DFT results

Zn segregated at the Σ3 (112)[1$\bar{1}$0] symmetric tilt grain boundary in fcc Ir, solute swapped for an Ir atom 3.7 Å from the plane of the boundary, one per 0.72 nm² of boundary area; r²SCAN (remark: this method missed its lab check); segregation energy from a substitutional site in bulk Ir (negative if bound) -0.16 eV
amorphous In-Zn-O with In:Zn = 1:2, Zn atom (bonded to 4 O at 1.96 to 2.00 Å), pristine, quenched model 4; r²SCAN (remark: such values missed their lab check; a learned potential made the glass); quadrupole coupling C_Q of ⁶⁷Zn 19.8 MHz; field-gradient asymmetry η 0.50
elementary step (CH$_{3}$)$_{3}$CNH$_{2}$* → (CH$_{3}$)$_{3}$CNH* + H* on Mo(110) precovered with 2.3 cyclopentadienyl groups per nm², slab area 1.75 × 10⁻¹⁴ cm² per cell; harmonic transition-state theory on RPBE//rev-vdW-DF2 (remark: may be too fast, as any rise to the separated fragments isn't counted; the reactant is unbound in this method, so this means little); log10 of the forward rate constant in s⁻¹ (200 °C) 4.1; log10 of the forward rate constant in s⁻¹ (300 °C) 5.7; log10 of the forward rate constant in s⁻¹ (400 °C) 6.8
amorphous In-Ga-Zn oxide (In:Ga:Zn = 4:1:1), O atom (bonded to 1 In and 2 Zn; 2.61 Å from the defect) at an O vacancy holding one H (charge -1; as H on metal; the missing O was bonded to 2 In, 1 Ga and 1 Zn; nearest metals In at 1.7 Å, Ga at 1.8 Å, Zn at 2.3 Å, In at 2.5 Å and Zn at 3.8 Å); r²SCAN (remark: not checked against measurements; a learned potential made the glass; metals trap two of the electrons, and in HSE06 such forms are almost never as stable as charge +1; without the cell's charged background, about 0.2 eV higher per unit of positive charge; with the core hole its sign may differ); initial-state O 1s binding-energy shift (relative to its element's mean in the defect-free film) -0.84 eV; initial-state O 1s binding-energy shift (relative to the same atom without the defect) -0.10 eV
Al(C$_{2}$H$_{5}$)Cl adsorbed on the (100) facet of NiAl with Al as the terminating layer; rev-vdW-DF2; work function change on adsorption (one adsorbate per 1.0 nm²) 0.08 eV; highest harmonic wavenumber of the adsorbate 2979 cm-1
Al1 Ru1 (space group Pm$\bar{3}$m, cubic), vacancy-assisted Ga migration, substituting for Ru, as a complex with a vacant Ru site; RPBE on r2SCAN geometries (remark: the same calculation in r2SCAN missed its lab check; an upper bound); activation energy of diffusion at a fixed vacancy concentration 2.02 eV
α-cristobalite SiO2(101) with 4.9 single silanols per nm², gain peak (mostly the bend of OH bonded to Hf and Si) in the infrared difference spectrum (after less before, reacting groups only, field normal to the surface, 20 cm-1 line width) of the step O-HfCl3* + MeOH → O-HfCl2(OMe)* + HCl (earlier: HfCl4 binds at O-H and loses Cl as HCl), 1.6 nm² cell; r2SCAN+rVV10 (remark: not checked against measurements; the product may have lower forms); infrared intensity gained (per cell, as that of one line of the same height) 250 km/mol
beta-Ga$_{2}$O$_{3}$, Cl$_\text{O}$-N$_\text{O}$ associate, charge +1, spin 1/2, on the O site with 3 Ga at a mean 1.91 Å and the O site with 3 Ga at a mean 1.87 Å, about C1 symmetry, nucleus: O with 3 Ga at 1.84 to 1.97 Å, 2.67 Å from the atom with the most spin; HSE; net p spin on the atom (in its PAW sphere) 0.046 electrons
4H-SiC, Cl$_\text{C}$-Si$_\text{C}$ associate, 4H polytype, charge +2, spin 1/2, on the hexagonal site of C and the quasi-cubic site of C, about Cs symmetry, nucleus: Si with 4 C at 1.88 to 1.92 Å and 1 Si at 2.62 Å, 2.62 Å from the atom with the most spin; r2SCAN on HSE06 geometries; net spin on the atom (in its Voronoi cell) 0.055 electrons
gaseous Y(NCO)3⁺, doublet, cation of: tris(isocyanato)yttrium; ωB97X-D3(BJ); Hirshfeld charge on the Y atom 1.30 e; least positive Hirshfeld charge on one isocyanato ligand -0.26 e; most positive Hirshfeld charge on one isocyanato ligand -0.02 e; Hirshfeld spin population on the Y atom -0.01; lowest Hirshfeld spin population on one isocyanato ligand 0.00; highest Hirshfeld spin population on one isocyanato ligand 0.50
clean (110) surface of InP, W atom (in F5W; bonded to 5 F, and to P of the surface) of the adsorbed product of the step WF6 → WF5* + F*, 0.68 nm⁻² coverage; r2SCAN+rVV10 (remark: the product may have lower forms); shortest bond length W-F 1.83 Å; longest bond length W-F 1.92 Å; bond length W-P (to the surface) 2.39 Å; height above the adsorbate-free surface's top heavy atom 1.6 Å
clean Ge(100)-p(2×2) with buckled dimers, one impact of a neutral 15 eV Ar atom, arriving at 90° to the surface plane, directed at a point 0.1 Å from the highest germanium atom, line of approach 0.10 Å from top Ge and 1.87 Å from Ge 1.6 Å down from the top, target at 0 K, depths beneath the host's outermost atom, negative toward the vacuum; r2SCAN molecular dynamics (remark: one trajectory, not a mean); kinetic energy of the slab (at 76.1 fs) 11.29 eV; kinetic energy of the slab (at 117.1 fs) 6.71 eV; kinetic energy of the slab (at 537.1 fs) 2.50 eV